DFT results

Calculations on B2 BaTe(321) (BaTe-terminated, with BaTe beneath) with r²SCAN+rVV10 yield a mean in-plane tensile surface stress of 0.7 N/m.

With r²SCAN, we obtain for the (010) surface of VB3 (space group C2/m) (ending in VB3 over VB3) a mean in-plane tensile surface stress of 0.7 N/m.

Calculations on thortveitite-type Ca2As2O7(110) (terminated by 2 O, with Ca beneath) with r²SCAN yield a mean in-plane tensile surface stress of 1.0 N/m.

Calculations on the (110) surface of Co2MnGe (space group Fm-3m) (ending in Co2MnGe over Co2MnGe) with r²SCAN yield a mean in-plane tensile surface stress of 1.6 N/m.

With r²SCAN, we obtain for MoSn2(10-11) (space group P6222, #180) (Sn-terminated, with Sn and MoSn beneath) a mean in-plane tensile surface stress of 1.3 N/m.

Calculations on the (101) surface of Sr4Ca5 (space group I4/mmm) (ending in SrCa2 over Sr2Ca) with r²SCAN yield a mean in-plane tensile surface stress of 0.1 N/m.

With r²SCAN, we obtain for the (100) surface of Ru5Si3 (space group Pbam) (ending in half a plane of RuSi over Si) a mean in-plane tensile surface stress of 3.1 N/m.

Calculations on SrIrGa(001) (space group P4/nmm, #129) (Sr-terminated, with Ga beneath) with r²SCAN yield a mean in-plane tensile surface stress of 0.5 N/m.